Simulation summary

r2SCANh predicts that Sr8Sn7TeO24 in P-1 has a formation energy of -2.39 eV/atom.

rev-vdW-DF2 gives GaS in C2/m a formation energy of -0.65 eV/atom. Measurements on GaS (P63/mmc) find a formation enthalpy of -50 kcal/mol (298 K).

r2SCAN+rVV10 predicts that InF3 in Pnma has a formation energy of -2.77 eV/atom. Experiment gives InF3 (R-3c) a formation enthalpy of -1189 kJ/mol, or -3.081 eV/atom.

r2SCAN+rVV10 gives NaOH in P2_1/c a formation energy of -1.47 eV/atom. As measured, NaOH (rhombic, Cmcm) has a formation enthalpy of -425 kJ/mol (298 K).

HSEsol predicts that Cd15Zn16GaPTe31 in Cm has a formation energy of -0.54 eV/atom.

r²SCAN gives Zn7BeTeSe7 in P3m1 a formation energy of -0.79 eV/atom.

r2SCAN+rVV10 gives SnTeO4F2 in P2_1/c a formation energy of -1.68 eV/atom.

r²SCAN predicts that SnB3O6 in R3 has a formation energy of -2.29 eV/atom.